Simulation summary

Task: estimate the DFT-r2SCAN result for a (001)-oriented orthorhombic WTa2Ge6 surface (#21) (13.4 Å film).
Answer: surface energy 1.62 J/m²

Q: What does DFT-HSE06 give for a (110)-oriented tetragonal MoGeSi surface (#123) (9.2 Å film) (remark: doubtful: it includes the strain energy of another functional's geometry)?
A: The surface energy is 2.24 J/m².

Q: What does MACE-MPA-0 (machine-learned potential) give for a (100)-oriented tetragonal IrMg2Si2 surface (#127) (9.3 Å film)?
A: The surface energy is 1.20 J/m².

Task: estimate the PET-MAD-S 1.6 (machine-learned potential) result for a (11-20)-oriented MAX-phase V2CGe surface (5.9 Å film).
Answer: surface energy 2.55 J/m²

Q: What does AM05 give for the (001) surface of Ti3CoSi2 (Pnnm) (11.2 Å film) (remark: doubtful: it includes the strain energy of another functional's geometry)?
A: The surface energy is 2.71 J/m².

Q: What does vdW-DF3-opt1 give for a (100)-oriented orthorhombic SnAg2S2Se surface (#36) (12.2 Å film) (remark: doubtful: it includes the strain energy of another functional's geometry)?
A: The surface energy is 0.28 J/m².

Q: What does EAM (force field) give for a (11-20)-oriented rhombohedral Al5Co2 surface (#166) (5.5 Å film)?
A: The surface energy is 1.28 J/m².

Task: estimate the PET-OMAD-S (machine-learned potential) result for a (110)-oriented tetragonal TiZrMg2 surface (#99) (10.5 Å film).
Answer: surface energy 1.23 J/m²

Q: What does DFT-r2SCAN give for a (001)-oriented orthorhombic Ir6VTi5 surface (#71) (12.1 Å film)?
A: The surface energy is 2.61 J/m².

Q: What does DFT-r2SCAN give for a (110)-oriented tetragonal AuRhNb surface (#107) (7.1 Å film)?
A: The surface energy is 1.63 J/m².

Q: What does MACE-MPA-0 (machine-learned potential) give for a (100)-oriented orthorhombic AlZn2Cu surface (#59) (6.4 Å film)?
A: The surface energy is 0.63 J/m².

Task: estimate the HSEsol result for the (110) surface of Sc2ZrCo3 (P4/mmm) (8.8 Å film) (remark: doubtful: it includes the strain energy of another functional's geometry).
Answer: surface energy 2.04 J/m²